Calculated properties

When substitutional selenium on the phosphorus site (SeP) (site 5 of 6) in a sheet of GeSiP2 (16.7% Se) is calculated with PBE+D3 (remark: doubtful), the work function Φ is 4.1 eV.
When h-TiAl2 (010) (6.0 Å film) is calculated with GGA-PBEsol, the work function Φ is 4.3 eV.
We ran vdW-DF2 on CoPd (10-10) (P-3m1) (4.5 Å film) and found that its work function Φ is 5.0 eV.
We ran GGA-PBE on CoNiSi2 (010) (Pmc2_1) (5.8 Å film) and found that its work function Φ is 4.3 eV.